DFT results

formula  symmetry  method  noncollinear stabilization energy relative to the most stable collinear configuration [meV per magnetic atom]  non-collinear energy gain ΔE at fixed cell and atomic positions [meV per magnetic atom]  energy gain of noncoplanar order over the lowest coplanar or collinear state [meV per magnetic atom]  stabilisation energy of the lowest-energy order found (collinear or non-collinear) with respect to the candidate's own magnetic order [meV per magnetic atom]  net magnetic moment per magnetic atom with unconstrained spin directions [μB]  magnetisation with non-collinear order allowed [T]
MnIr<sub>4</sub>  I4/m, no. 87  r²SCAN  0.0  0.0  0.0  0.0  0.00  0.00